First-principles data

Q: What does DFT-PBE give for Ba2BiNbO6 (space group R3)?
A: The V/N is 16.2 Å^3/atom.